We ran r²SCAN ΔSCF on r²SCAN+rVV10 geometries on an O atom (in C2HF3O2; bonded to C, and to Si of the surface) of reacted CF3COOH (turned into C3H4F3O2 (with CH3 from the slab, on Si)) on a-SiO<sub>2</sub> terminated by OSi(CH3)3 (2.1 nm⁻²) and OH (2.1 nm⁻²) (coverage 0.69 per nm²) (remark: its lab check passed, but had no case like this; one small patch, and a learned potential made the glass; the surface is metastable, as it has a lower form; other products may be lower) and found that its O 1s core ionization energy (relative to the vacuum level of the surface with no adsorbate, calibrated using one experimental peak) is 537.09 eV, its ΔE<sub>B</sub>(O 1s) relative to the substrate line is -0.49 eV, its initial-state O 1s chemical shift referenced to the substrate signal is -0.58 eV and its O 1s final-state shift vs. the substrate line is 0.09 eV.
When a bilayer of WSiGeN4 (N-Si-N-W-N-Ge-N from the bottom) sliding from AbBcBbA BcCaCcB to AbBcBbA CaAbAaC stacking (sites lettered from the bottom, anions in capitals) is calculated with HSE06-D3(BJ) on r²SCAN+rVV10 geometries (remark: not checked against measurements), the change in electrostatic potential difference across the slab (vacuum above minus vacuum below) is -245.8 mV and the switchable 2D sheet polarization (half the size of the change in dipole per area normal to the plane) is 1.088 pC/m.